Formula, Space group, System, Functional, Remark, Density of states N(E) averaged over approximately EF ± 0.2 eV [states/eV per atom]
GaGePt2Sr, "P4/nmm, #129", "(100) surface, film thickness 4.3 Å", HSE06, doubtful, 0.390